Calculated properties

r2SCAN+rVV10 gives Hf atom adsorbed on the surface of a freestanding 1T-PtSe$_2$ monolayer (remark: an unsure charge correction; such values missed their lab check) a (+/2+) defect level above the top of the valence band of -0.56 eV, a (+/2+) defect level below the bottom of the conduction band of 2.14 eV and a position of the +2/+1 defect transition level relative to E$_{vac}$ of -6.51 eV.

HSE06 gives an interstitial nitrogen atom (N$_\text{i}$) in C-type yttrium(III) oxide (remark: a lower state may be missing; the guest may have taken a host atom's site; the host's gap may be too narrow; this method missed its lab check) a (3-/-) defect level above the top of the valence band of 3.54 eV and a (3-/-) defect level below the bottom of the conduction band of 2.11 eV.